DFT results

Task: estimate the r²SCAN+rVV10 result for the reaction O-Hf(OiPr)3* → O-Hf(OH)(OiPr)2* + MeCH=CH2 (alkene elimination; following O-H* + Hf(OiPr)4 → O-Hf(OiPr)3* + iPrOH; the grafted Hf is bonded to one O and one OH of the surface) on hydroxylated α-cristobalite SiO₂(101) (single silanols, 4.9 OH/nm²) (slab area 1.63 nm² per cell).
Answer: zero-point energy correction to the activation energy -0.16 eV and zero-point correction to the reaction energy to the separated products -0.13 eV

Q: What does r²SCAN+rVV10 give for the etch step F(g) → F (on the site's own Si), with the surface's Si-Si parted (the first reaction of F• near the Si-Si dimer bond of (*Si)2(*SiF)SiF; biaxially strained by -2%) on F-Si(100) surface (2×1, 1 F on each dimer atom) (supercell cross-section 1.14 nm²) (remark: the etchant has already bound at the start; the saddle may be that of another motion)?
A: The zero-point correction to the activation barrier (from the start of the path) is -0.02 eV and the ZPE correction to the transition-state energy relative to the separated reactants is 0.02 eV.

Q: What does r²SCAN+rVV10 give for the etch step CHF3(g) → CHF2 (on 1 Ge) + F (on 1 Si) (CHF3 breaking its C-F bond) on bare (100) surface of Si₀.₅Ge₀.₅, p(2×2) reconstructed with tilted dimers (supercell cross-section 1.22 nm²) (remark: one random arrangement of the alloy)?
A: The zero-point vibrational energy (ZPVE) correction to the barrier height from the adsorbed state is -0.04 eV, the ZPE correction to the transition-state energy relative to the separated reactants is -0.03 eV, the ΔZPE for reactant adsorption is 0.01 eV and the zero-point energy difference, product minus isolated reactants is -0.01 eV.

Q: What does r²SCAN+rVV10 give for the reaction Si2Cl6(g) + H* → SiCl3* + SiHCl3(g) (exchange with a surface group; the two bonds swap partners) at a surface Ge atom on Ge(110):H (periodic surface cell, 1.36 nm²)?
A: The ZPE(TS) − ZPE(adsorbed state) is 0.01 eV, the zero-point energy correction to the transition-state energy relative to the separated reactants is 0.02 eV, the zero-point correction to E_ads before reaction is 0.01 eV and the ZPE correction to the reaction energy, separated reactants → separated products is 0.03 eV.

Task: estimate the r²SCAN+rVV10 result for the reaction OH* + H2O2 → OOH* + H2O (surface group's replacement) on hydroxylated m-HfO₂(-111) slab carrying 2.3 terminal OH and 2.3 bridging OH groups per square nanometre (slab area 1.31 nm² per cell) (remark: the reference surface relaxed to a lower form; the surface rearranged as it relaxed).
Answer: ZPE contribution to E_a (from the adsorbed state) -0.01 eV, zero-point energy correction to the transition-state energy relative to the separated reactants 0.05 eV and ZPE correction to the reaction energy from separated reactants to separated products -0.04 eV

Q: What does r²SCAN+rVV10 give for the etch step (*N)2(*NH)Si(NH2) + HF(g) → (*N)2(*NH)SiF + NH3(g) (HF replacing NH2) on amorphous Si3N4 with 4.3 NH2 and 4.3 NH per nm² (at the Si that starts bonded to N at 1.71, N at 1.71, N at 1.81 and N at 1.85 Å, whose 1.71 Å bond breaks, 1.16 nm² cell) (remark: a proton is already shared or passed in the adsorbed state; one patch of a glass that a learned potential made; one site of one small amorphous model; other bonds change too; the surface is metastable, as it has a lower form)?
A: The zero-point vibrational energy (ZPVE) correction to the barrier height from the adsorbed state is 0.03 eV.

Q: What does r²SCAN+rVV10 give for the reaction O-H* + SiH3(NiPr2) → O-SiH3* + HNiPr2 (first ligand exchange) on hydroxylated MgO(111), with 13.1 bridging OH per nm² (slab area 0.91 nm² per cell)?
A: The ZPE contribution to E_a (from the adsorbed state) is -0.05 eV, the zero-point energy correction to the transition-state energy relative to the separated reactants is -0.04 eV, the zero-point correction to the adsorption energy of the unreacted molecule is 0.01 eV and the ZPE correction to the reaction energy from separated reactants to separated products is 0.05 eV.

Q: What does r²SCAN+rVV10 give for the reaction N-Ti(C5H5)(NMe2)2* + NH3 → N-Ti(C5H5)(NH2)(NMe2)* + HNMe2 (co-reactant's ligand exchange; following N-H* + TiCp(NMe2)3 → N-Ti(C5H5)(NMe2)2* + HNMe2; the grafted Ti is bonded to one N of the surface) on NH-terminated TiN(111) with NH at every N site of the next layer (periodic surface cell, 0.93 nm²)?
A: The ZPE(TS) − ZPE(adsorbed state) is -0.10 eV, the zero-point energy correction to the transition-state energy relative to the separated reactants is -0.05 eV, the zero-point correction to E_ads before reaction is 0.05 eV and the ZPE correction to the reaction energy, separated reactants → separated products is 0.01 eV.